We ran PBEsol on a (1 0 0)-oriented surface of NaFeAs [#129] (thickness t = 9.7 Å) (remark: doubtful) and found that its D(E) averaged from about 0.2 eV below to about 0.2 eV above EF is 0.914 states/eV per atom.
We ran PBEsol on delta-TiH2 [Fm-3m] and found that its D(E) averaged from about 0.2 eV below to about 0.2 eV above EF is 0.580 states/eV per atom and its Fermi velocity averaged over the Fermi surface is 1.916 10⁵ m/s.
When a 2D sheet of NbZrS2Te2 [#10] (N = 2 layers) is calculated with rev-vdW-DF2 (remark: doubtful: the k-mesh, or the interpolation on it, may be too coarse), the D(E) averaged from about 0.2 eV below to about 0.2 eV above EF is 0.574 states/eV per atom.
We ran PBE on a (1 1 0)-oriented surface of rock-salt ZrN (thickness t = 9.6 Å) and found that its D(E) averaged from about 0.2 eV below to about 0.2 eV above EF is 0.355 states/eV per atom.
We ran r2SCAN on a (1 0 1)-oriented surface of Cu2Al3 [#139] (thickness t = 10.9 Å) and found that its D(E) averaged from about 0.2 eV below to about 0.2 eV above EF is 0.369 states/eV per atom.
We ran PBEsol on a (0 0 1)-oriented surface of η-AuSn4 [#68] (thickness t = 6.5 Å) and found that its D(E) averaged from about 0.2 eV below to about 0.2 eV above EF is 0.451 states/eV per atom.
We ran PBE on a (11-20)-oriented surface of TiAs [#194] (thickness t = 3.7 Å) and found that its D(E) averaged from about 0.2 eV below to about 0.2 eV above EF is 0.691 states/eV per atom.
We ran PBE on the (001) surface of BaSi [Cmcm] (8.2 Å film) and found that its D(E) averaged from about 0.2 eV below to about 0.2 eV above EF is 0.895 states/eV per atom.
When a thin film exposing the (010) face of TiNbO4 (t_film ≈ 10 Å, surface ∥ parent {110}_tet) is calculated with LDA, the D(E) averaged from about 0.2 eV below to about 0.2 eV above EF is 0.554 states/eV per atom.
When the (010) surface of V2TaMoC4 [C2/m] (7.5 Å film) is calculated with vdW-DF-cx, the D(E) averaged from about 0.2 eV below to about 0.2 eV above EF is 0.584 states/eV per atom.
We ran PBEsol on CoAgAl [#107] (remark: doubtful) and found that its D(E) averaged from about 0.2 eV below to about 0.2 eV above EF is 0.497 states/eV per atom.
We ran PBEsol on the (001) surface of ZrTiSi4 [C2/m] (7.2 Å film) and found that its D(E) averaged from about 0.2 eV below to about 0.2 eV above EF is 0.401 states/eV per atom.
When a (1 0 0)-oriented surface of Ni2GeNb [#59] (thickness t = 4.0 Å) is calculated with PBE, the D(E) averaged from about 0.2 eV below to about 0.2 eV above EF is 1.080 states/eV per atom.
We ran PBE on a (10-10)-oriented surface of PtAu [#166] (thickness t = 4.1 Å) and found that its D(E) averaged from about 0.2 eV below to about 0.2 eV above EF is 0.987 states/eV per atom.
When the (101) surface of LaFe2P2 [I4/mmm] (7.1 Å film) is calculated with PBE (remark: doubtful), the D(E) averaged from about 0.2 eV below to about 0.2 eV above EF is 1.094 states/eV per atom.
We ran PW91 on a (11-20)-oriented surface of hcp Pt (thickness t = 6.9 Å) and found that its D(E) averaged from about 0.2 eV below to about 0.2 eV above EF is 1.693 states/eV per atom.
When a (10-10)-oriented surface of Ta2NbC3 [#164] (thickness t = 10.8 Å) is calculated with LDA, the D(E) averaged from about 0.2 eV below to about 0.2 eV above EF is 0.421 states/eV per atom.
We ran LDA on a sheet of ReSSe [R3m] (3 layers) and found that its D(E) averaged from about 0.2 eV below to about 0.2 eV above EF is 0.685 states/eV per atom.
When a (0 0 1)-oriented surface of body-centered cubic Mo (thickness t = 6.3 Å) is calculated with LDA, the D(E) averaged from about 0.2 eV below to about 0.2 eV above EF is 1.302 states/eV per atom.
We ran PBE on the (001) surface of CdO [Fm-3m] (7.2 Å film) and found that its D(E) averaged from about 0.2 eV below to about 0.2 eV above EF is 0.074 states/eV per atom.
We ran PBEsol on a (11-20)-oriented surface of WC-type TaAs (thickness t = 8.4 Å) (remark: doubtful) and found that its D(E) averaged from about 0.2 eV below to about 0.2 eV above EF is 0.352 states/eV per atom.
When a (1 1 0)-oriented surface of HfTiSi2 [#11] (thickness t = 9.0 Å) is calculated with PBE, the D(E) averaged from about 0.2 eV below to about 0.2 eV above EF is 0.731 states/eV per atom.
When the (311) surface of ThB6 [Pm-3m] (3.7 Å film) is calculated with PBEsol, the D(E) averaged from about 0.2 eV below to about 0.2 eV above EF is 0.435 states/eV per atom.
When a (0 1 0)-oriented surface of Ru2PtNi [#12] (thickness t = 8.1 Å) is calculated with r2SCAN+rVV10, the D(E) averaged from about 0.2 eV below to about 0.2 eV above EF is 1.591 states/eV per atom.